Calculations on a 180° domain wall on the (100) plane of Pca2_1 HfO₂ (tetragonal-like pattern retained with a half-cell shift of the polar layers, biaxial strain of -2% normal to the polar axis) with r2SCAN+rVV10 yield a ⟨d(Hf)⟩ in the domain interior of 2.125 Å, a d_mean(Hf) at the domain wall of 2.131 Å and an average bond distance around Hf in the transition state of domain-wall migration of 2.135 Å.